Formula; System; Method; Remark; Franck–Condon (vertical) transition level from charge +1 to +2, above Ev of a-InGaZn4O7 [eV]; E_relax after vertical transition (+1 → +2) [eV]; Offset ΔQ of the potential energy minima in the configuration coordinate diagram, +2/+1 [amu^½ Å]
substitutional nitrogen (N_O) near the interface in an amorphous Al2O3-on-InGaZn4O7 stack, both layers amorphous; distance to interface 1 = 1.0 Å, in a-InGaZn4O7, nearest neighbors 1 × Al, 2 × Ga, 1 × Zn; hybrid DFT (HSE06); "one site in one model; a metastable level; the glass itself may hold the carrier; includes a wider rearrangement of the stack; this method missed its lab check; includes rebonding"; -0.18; 1.72; 10.9